compound & space group & system & functional & remark & result \\
\hline
AuCu2SiS4 & I-42m & (100) surface, 13.4 Å film & HSE06 hybrid DFT & - & D(E) averaged from about 0.2 eV below to about 0.2 eV above E$_F$ 0.418 states/eV per atom \\
NiPtSr$_2$O$_6$ & R-3 & - & DFT-LDA & - & D(E) averaged from about 0.2 eV below to about 0.2 eV above E$_F$ 0.605 states/eV per atom \\
ZnCrZr$_2$ & P4/mmm & (110) face, 11.5 Å thick layer & BEEF-vdW & - & D(E) averaged from about 0.2 eV below to about 0.2 eV above E$_F$ 1.092 states/eV per atom; spin polarisation near the Fermi level -39.40 %; largest local spin magnetic moment μ$_{spin}$ 2.707 μ_B \\
Mo$_2$Nb & P-3m1 & - & mBEEF & - & D(E) averaged from about 0.2 eV below to about 0.2 eV above E$_F$ 0.580 states/eV per atom \\
SrIrGe3 & I4mm & (100) surface, 8.9 Å film & r2SCAN meta-GGA & - & D(E) averaged from about 0.2 eV below to about 0.2 eV above E$_F$ 0.451 states/eV per atom \\
Y3Cu4Zn2 & C2/m & (110) surface, 11.6 Å film & r2SCAN+rVV10 & - & D(E) averaged from about 0.2 eV below to about 0.2 eV above E$_F$ 0.700 states/eV per atom \\
Ta$_3$Hf$_2$Si$_4$ & P2$_1$/c & (100) face, 12.8 Å thick layer & v2-sregTM & doubtful: the average over energy may be far from the value at the Fermi level itself, and can even change the other way & D(E) averaged from about 0.2 eV below to about 0.2 eV above E$_F$ 0.393 states/eV per atom \\
SrScHfPt2 & I-4m2 & (100) surface, 6.8 Å film & HSE06 hybrid DFT & - & D(E) averaged from about 0.2 eV below to about 0.2 eV above E$_F$ 0.622 states/eV per atom \\
Y6Al2C & Fm-3m & (111) surface, 22.1 Å film & DFT-LDA & - & D(E) averaged from about 0.2 eV below to about 0.2 eV above E$_F$ 0.699 states/eV per atom \\
BaCoSi2 & Pmmn & (100) surface, 9.7 Å film & rev-vdW-DF2 & - & D(E) averaged from about 0.2 eV below to about 0.2 eV above E$_F$ 0.820 states/eV per atom \\
Pd$_2$CeSi$_2$ & I4/mmm & (100) face, 8.3 Å thick layer & r2SCAN meta-GGA & - & D(E) averaged from about 0.2 eV below to about 0.2 eV above E$_F$ 0.733 states/eV per atom; spin polarisation near the Fermi level 19.06 %; largest local spin magnetic moment μ$_{spin}$ 1.026 μ_B \\
Ti2FeIr & Fm-3m & - & rMS-RPBEl & - & D(E) averaged from about 0.2 eV below to about 0.2 eV above E$_F$ 0.544 states/eV per atom; mean carrier speed at the Fermi energy 3.883 10⁵ m/s; spin polarisation near the Fermi level 50.10 %; largest local spin magnetic moment μ$_{spin}$ 1.490 μ_B \\